Simulation summary

formula, system, theory, remark, result
the reaction Al(CH3)Br* → Al(CH3)* + Br* on W(110), -, harmonic transition-state theory on r2SCAN+rVV10//rev-vdW-DF2, the same calculation in rev-vdW-DF2 missed its lab check on barriers; a bond is so stretched that an adsorbate may be little more than its pieces, log10 of the forward rate constant in s⁻¹ at 200 °C 12.1; log10 of the forward rate constant in s⁻¹ at 300 °C 12.2; log10 of the forward rate constant in s⁻¹ at 400 °C 12.3
"Al(CH3)3* → Al(CH3)2* + CH3* on CH3-precovered, Al-terminated θ-CuAl2(001) (6.8 CH3/nm²)", periodic surface cell of 1.46 square nanometres, harmonic transition-state theory on RPBE//rev-vdW-DF2, "the surface itself rearranges; the layer rearranges into a higher form than its reference, and a lower one may exist; the reactant is unbound in this method, so this means little", log10 of the forward rate constant in s⁻¹ at 200 °C -12.7; log10 of the forward rate constant in s⁻¹ at 300 °C -8.6; log10 of the forward rate constant in s⁻¹ at 400 °C -5.8
the reaction NH* → H* + N* on Si-terminated PtSi(011) (axes b < a < c), -, harmonic transition-state theory on RPBE//rev-vdW-DF2, the surface itself rearranges, "log10 of the forward rate constant in s⁻¹ at 200 °C -6.7; log10 of the forward rate constant in s⁻¹ at 300 °C -3.3; log10 of the forward rate constant in s⁻¹ at 400 °C -0.9; 300 °C reverse rate constant per site at unit coverages, log10(k/s⁻¹) 1.3"
decomposition of adsorbed SiF2 to adsorbed SiF and adsorbed F on the silicon-terminated (10-11) face of hexagonal MoSi2, -, harmonic transition-state theory on rev-vdW-DF2, this method missed its lab check on barriers, "log10 of the forward rate constant in s⁻¹ at 200 °C 9.0; log10 of the forward rate constant in s⁻¹ at 300 °C 9.5; log10 of the forward rate constant in s⁻¹ at 400 °C 9.9; 300 °C reverse rate constant per site at unit coverages, log10(k/s⁻¹) 10.1; log10 of the reactive sticking coefficient at 300 °C 0.0"
surface reaction AlH(CH3)2* + TaBr5* ⟶ AlH(CH3)2Br* + TaBr4* on the Al-terminated Al3Ta(110) slab, -, harmonic transition-state theory on RPBE//rev-vdW-DF2, further bonds break past the saddle, "log10 k_fwd (s⁻¹ per site, unit coverages) at 200 °C 8.3; log10 k_fwd (s⁻¹ per site, unit coverages) at 300 °C 9.0; log10 k_fwd (s⁻¹ per site, unit coverages) at 400 °C 9.6; 300 °C reverse rate constant per site at unit coverages, log10(k/s⁻¹) -1.5"
the reaction Ti(HBr)(NH)* → Ti(NH)* + HBr* on N/Ti-terminated TiN(100), -, harmonic transition-state theory on rev-vdW-DF2, this method missed its lab check on barriers; freeing the products takes more than this barrier; a reactant or product has no intact minimum, log10 of the forward rate constant in s⁻¹ at 200 °C 8.8; log10 of the forward rate constant in s⁻¹ at 300 °C 9.6; log10 of the forward rate constant in s⁻¹ at 400 °C 10.2
CHNH2(ad) → CNH2(ad) + H(ad) on β-Mo2N(001) (Mo/N-terminated), -, harmonic transition-state theory on optB88-vdW//rev-vdW-DF2, the same calculation in rev-vdW-DF2 missed its lab check on barriers, "log10 of the forward rate constant in s⁻¹ at 200 °C 10.9; log10 of the forward rate constant in s⁻¹ at 300 °C 11.3; log10 of the forward rate constant in s⁻¹ at 400 °C 11.6; 300 °C reverse rate constant per site at unit coverages, log10(k/s⁻¹) 6.0"
elementary step SiH3Br* → SiH2Br* + H* on the Si-terminated (210) surface of TiSi (cell with b < c < a), -, harmonic transition-state theory on r2SCAN+rVV10//rev-vdW-DF2, the same calculation in rev-vdW-DF2 missed its lab check on barriers; it probably has a faster way to split, "log10 of the forward rate constant in s⁻¹ at 200 °C 11.4; log10 of the forward rate constant in s⁻¹ at 300 °C 11.8; log10 of the forward rate constant in s⁻¹ at 400 °C 12.0; 300 °C reverse rate constant per site at unit coverages, log10(k/s⁻¹) 11.7; log10 of the reactive sticking coefficient at 300 °C 0.0"
Langmuir–Hinshelwood step MoCl5* + B* → MoCl4* + BCl* on the (110) surface of Mo precovered with 23.2 B per nm², periodic surface cell of 1.12 square nanometres, harmonic transition-state theory on RPBE//rev-vdW-DF2, "the barrier may be too low, as DFT didn't follow the whole path; DFT didn't follow the whole path", "log10 k_fwd (s⁻¹ per site, unit coverages) at 200 °C 6.4; log10 k_fwd (s⁻¹ per site, unit coverages) at 300 °C 7.5; log10 k_fwd (s⁻¹ per site, unit coverages) at 400 °C 8.2"
the reaction AlH(CH3)2* + NiCl2* → AlH(CH3)2Cl* + NiCl* on Al/Ni-terminated NiAl(110), -, harmonic transition-state theory on optB88-vdW//rev-vdW-DF2, "the same calculation in rev-vdW-DF2 missed its lab check on barriers; only an estimate, as no saddle converged; further bonds break past the saddle", "log10 k_fwd (s⁻¹ per site, unit coverages) at 200 °C 1.4; log10 k_fwd (s⁻¹ per site, unit coverages) at 300 °C 3.2; log10 k_fwd (s⁻¹ per site, unit coverages) at 400 °C 4.5; 300 °C reverse rate constant per site at unit coverages, log10(k/s⁻¹) 6.6"
the reaction CNH2* → NH2* + C* on Ru(0001), -, harmonic transition-state theory on r2SCAN+rVV10//rev-vdW-DF2, the same calculation in rev-vdW-DF2 missed its lab check on barriers, "log10 of the forward rate constant in s⁻¹ at 200 °C -0.8; log10 of the forward rate constant in s⁻¹ at 300 °C 1.7; log10 of the forward rate constant in s⁻¹ at 400 °C 3.5; 300 °C reverse rate constant per site at unit coverages, log10(k/s⁻¹) -0.3"
cleavage of adsorbed SiH2F2 into adsorbed SiHF2 and one H adatom on the Si-terminated (021) face of TiSi2 in the C49 structure (lattice constants ordered a < c < b), -, harmonic transition-state theory on RPBE//rev-vdW-DF2, "the reactant is unbound in this method, so this means little", log10 of the forward rate constant in s⁻¹ at 200 °C 11.3; log10 of the forward rate constant in s⁻¹ at 300 °C 11.5; log10 of the forward rate constant in s⁻¹ at 400 °C 11.6
CHCO(ads) → CHC(ads) + O(ads) on Rh(111) at an O precoverage of 6.0 nm⁻², periodic surface cell of 1.01 square nanometres, harmonic transition-state theory on r2SCAN+rVV10//rev-vdW-DF2, "the same calculation in rev-vdW-DF2 missed its lab check on clean surfaces' barriers; the barrier may be too high, as the path starts above the reactants' lowest state; the layer rearranges into a higher form than its reference, and a lower one may exist; the slab's lower magnetic state isn't used", "log10 of the forward rate constant in s⁻¹ at 200 °C -14.2; log10 of the forward rate constant in s⁻¹ at 300 °C -9.5; log10 of the forward rate constant in s⁻¹ at 400 °C -6.3; 300 °C reverse rate constant per site at unit coverages, log10(k/s⁻¹) -2.1"
H-elimination step cyclo[C(CHCH2)CHCHCHCH]* → cyclo[C(CHCH)CHCHCHCH]* + H* on an Ir(211) slab, -, harmonic transition-state theory on r2SCAN+rVV10//rev-vdW-DF2, the same calculation in rev-vdW-DF2 missed its lab check on barriers, "log10 of the forward rate constant in s⁻¹ at 200 °C 7.3; log10 of the forward rate constant in s⁻¹ at 300 °C 8.3; log10 of the forward rate constant in s⁻¹ at 400 °C 9.0; 300 °C reverse rate constant per site at unit coverages, log10(k/s⁻¹) 7.2"
CH2NH(a) → CH2(a) + NH(a) at the Al-terminated Al3Ti(110) surface, -, harmonic transition-state theory on rev-vdW-DF2, this method missed its lab check on barriers, "log10 of the forward rate constant in s⁻¹ at 200 °C 4.0; log10 of the forward rate constant in s⁻¹ at 300 °C 5.7; log10 of the forward rate constant in s⁻¹ at 400 °C 6.8; 300 °C reverse rate constant per site at unit coverages, log10(k/s⁻¹) -5.2; log10 of the reactive sticking coefficient at 300 °C 0.0"
CH3CH2OH* → CH3CH2O* + H* on Cu(111), -, harmonic transition-state theory on r2SCAN+rVV10//rev-vdW-DF2, the same calculation in rev-vdW-DF2 missed its lab check on barriers, "log10 of the forward rate constant in s⁻¹ at 200 °C 3.4; log10 of the forward rate constant in s⁻¹ at 300 °C 5.0; log10 of the forward rate constant in s⁻¹ at 400 °C 6.2; 300 °C reverse rate constant per site at unit coverages, log10(k/s⁻¹) 2.0; log10 of the reactive sticking coefficient at 300 °C -5.5"